Simulation summary

Compound  Space group  System  Functional  Remark  Result
AgSe  No. 216  -  PET-OMat-S (machine-learned potential)  -  cell volume per atom 26.5 Å³/atom
ordered Zr0.5Ti0.5Ge0.75Si1.25  No. 5  -  PBE  -  mean density of states in a window of roughly ±0.4 eV centred on E_F 0.359 states/eV per atom
gallium(II) selenide  -  two-dimensional structure  r2SCAN  -  computed band gap E_g 2.46 eV
carbon  -  two-dimensional structure, +4.8% uniaxial strain in its plane, at right angles to a shortest lattice vector, other dimensions held  PET-OMAD-S (machine-learned potential)  -  softest optical mode frequency at q = 0 (negative if unstable) 886.6 cm-1
ordered ScIn0.5Ga0.5O3  No. 146  +1.5% biaxial strain in the (0001) plane  r2SCAN  -  computed lowest direct bandgap 3.793 eV
InGaAl2P4  Cm  -3% biaxial strain in the (001) plane  PET-OMat-S (machine-learned potential)  -  elastic strain energy 17.07 meV per atom; average in-plane stress (σ_xx + σ_yy)/2 (tensile > 0) -4.258 GPa
Nb3Ag2S6Te  No. 38  -  LDA  -  E_form -1.07 eV/atom
CoCr3As4  No. 10  -  PET-OMat-S (machine-learned potential)  -  incompressibility 95 GPa
Al2YLaO6  No. 121  -  PBE  -  computed lowest direct bandgap 3.715 eV
Sn2ZrTe6  -  two-dimensional structure  PET-OMat-S (machine-learned potential)  -  E_form -0.34 eV/atom
MgCdS2  P3m1  -1% uniaxial strain along [11-20]  PBEsol  without LO-TO splitting  highest phonon wavenumber at q = 0 (without LO–TO splitting) 331 cm-1
Sn2Si  No. 156  -  GFN1-xTB (tight binding)  -  modulus of rigidity (Hill average) 18.49 GPa; Hill-averaged Young's modulus 50.30 GPa; elastic constant C11 88.32 GPa; elastic constant C12 53.93 GPa; elastic constant C13 40.73 GPa; elastic constant C33 93.01 GPa